DFT results

| formula | system | method | remark | result |
|---|---|---|---|---|
| NH₃/TiN(111) (Ti-terminated, clean) | adsorbed as the whole molecule, 1.08 per square nanometre | r2SCAN+rVV10 | the slab's magnetism is unchecked; the slab's magnetism is probably much exaggerated | net Bader charge on the adsorbate -0.02 e; work function change on adsorption -0.76 eV; magnitude of the adsorbate's Hirshfeld spin moment 0.14 μB |
| butanal adsorbed on dried amorphous SiO2, with strained, exposed Si and 1.4 free OH per nm² | coverage 0.69 per nm², reacted: its O on 1 Si, 1 of its C on 1 O, inserted into a surface bond, and in the surface 1 Si-O bond opened | RPBE-D3//r2SCAN+rVV10 | the same calculation in r2SCAN+rVV10 missed its lab check; one small patch, and a learned potential made the glass; the surface is metastable, as it has a lower form; other products may be lower | reactive adsorption energy from the gas (negative if exothermic) -2.01 eV |
| low-density a-InGaZnO₄ (ρ = 5.53 g/cm³) | metal with a share of the trapped electrons at an O vacancy (charge 0) | LAK ΔSCF on r2SCAN geometries | not checked against measurements; a learned potential made the glass; some sites may ionize in a larger cell; some sites include a lasting rearrangement of the glass | core-level Ga 2p binding-energy shift (relative to its element's mean in the defect-free film, mean over 22 sites where that is Ga) -0.50 eV; core-level Ga 2p binding-energy shift (relative to its element's mean in the defect-free film, lowest of 22 sites where that is Ga) -1.27 eV; core-level Ga 2p binding-energy shift (relative to its element's mean in the defect-free film, highest of 22 sites where that is Ga) 0.31 eV; scatter (1σ) of the core-level Ga 2p binding-energy shift (over 22 sites where that is Ga) 0.34 eV; core-level In 3d binding-energy shift (relative to its element's mean in the defect-free film, mean over 25 sites where that is In) -0.30 eV; core-level In 3d binding-energy shift (relative to its element's mean in the defect-free film, lowest of 25 sites where that is In) -1.30 eV |
| amorphous indium zinc oxide with an atomic In:Zn ratio of 1:3 | O atom (bonded to 3 In and 1 Zn; 3.65 Å from the defect) at an O vacancy (charge 0; the missing O was bonded to 1 In and 3 Zn; nearest metals Zn at 1.8 Å, Zn at 1.8 Å, Zn at 1.8 Å, In at 2.2 Å and Zn at 3.1 Å) | r2SCAN | not checked against measurements; a learned potential made the glass; includes a lasting rearrangement of the glass; with the core hole its sign may differ | initial-state O 1s binding-energy shift (relative to its element's mean in the defect-free film) -0.43 eV; initial-state O 1s binding-energy shift (relative to the same atom without the defect) -0.07 eV |